Calculated properties

Formula, System, Functional, Result
transition structure for formation of AlH(CH3)Cl and Si(CH3)4 via gas-phase ligand exchange of Al(CH3)2Cl with SiH(CH3)3, singlet path, ωB97X-D3(BJ), forming Si–C bond length 2.43 Å; Mayer's bond order for the nascent silicon-carbon bond 0.39
transition state for the gas-phase protolysis reaction SiCl2(CH3)2 + HCl → SiCl3CH3 + CH4, singlet path, ωB97X-D3(BJ), Si···C separation in the bond undergoing cleavage 2.13 Å; MBO of the breaking Si–C bond 0.64; H···Cl separation in the bond undergoing cleavage 1.74 Å; MBO of the breaking H–Cl bond 0.31; forming Si–Cl bond length 2.54 Å; Mayer's bond order for the nascent silicon-chlorine bond 0.54
the gas-phase ligand exchange SiCl(CH2CH3)(CH3)2 + Zn(C2H5)2 → SiCl(CH2CH3)2(CH3) + Zn(C2H5)(CH3), -, ωB97X-D3(BJ), "Si–C interatomic distance for the bond that reacts in the first reactant 1.86 Å; Mayer bond order (MBO) of the reactive Si–C bond in the first reactant 1.15; q(Si) (Hirshfeld, reactant 1) 0.39 e; second reactant's reacting Zn–C bond length 1.96 Å; Mayer bond order in reactant 2 of the Zn–C bond involved in the reaction 0.97; Hirshfeld atomic charge q(Zn) in the second reactant 0.48 e"
transition structure for formation of Al(CH3)Cl2 and Si(CH3)4 via gas-phase ligand exchange of Al(CH3)2Cl with SiCl(CH3)3, singlet path, ωB97X-D3(BJ), forming Si–C bond length 2.55 Å; Mayer's bond order for the nascent silicon-carbon bond 0.34
"the third transition state in the aqueous cleavage of the Si-C bond of SiF3-CH2NH2 (a cluster model of a low-k film, as made or after a plasma) by F⁻", "3 further explicit waters, etchant at 1 mol/L, associative path; at this point: Si-C breaks and 3 H transfers", B3LYP-D4/C-PCM, interatomic distance r(Si-C) for the bond to the departing group 2.905 Å; imaginary-mode frequency νi (magnitude) 260 1/cm
the gas-phase protolysis SiH(CH3)3 + HBr → SiHBr(CH3)2 + CH4, -, ωB97X-D3(BJ), "Si–C interatomic distance for the bond that reacts in the first reactant 1.87 Å; Mayer bond order (MBO) of the reactive Si–C bond in the first reactant 1.11; q(Si) (Hirshfeld, reactant 1) 0.36 e; second reactant's reacting H–Br bond length 1.42 Å; Mayer bond order in reactant 2 of the H–Br bond involved in the reaction 0.99"
the first transition state in the aqueous cleavage of the Si-C bond of Si(OH)F2-CH2SiH3 (a cluster model of SiC or SiCO) by OH⁻ with N(CH3)4⁺, "3 further explicit waters, etchant at 1 mol/L, its parts already together, associative path; at this point: Si-O forms and 2 H transfers", B3LYP-D4/C-PCM, "interatomic distance r(Si-C) for the bond to the departing group 1.855 Å; imaginary-mode frequency νi (magnitude) 348 1/cm; forming Si–O bond distance 2.246 Å; ∠(forming bond, bond to LG) 86 °"
first transition state in the aqueous cleavage of the Si-C bond of SiF3-CH3 (a cluster model of a low-k organosilicate) by water, "6 further explicit waters, in pure water, associative path; at this point: Si-O forms", B3LYP-D4/C-PCM, "interatomic distance r(Si-C) for the bond to the departing group 1.823 Å; imaginary-mode frequency νi (magnitude) 64 1/cm; forming Si–O bond distance 2.910 Å; ∠(forming bond, bond to LG) 79 °"